Simulation summary

1. tetragonal BCoEr (P4/nmm): r²SCAN (remark: 4f moments left out) net magnetic moment 0.00 μB per atom
2. tetragonal ordered CuGa0.5Al0.5S2 (I-4): HSE06 net magnetic moment 0.00 μB per atom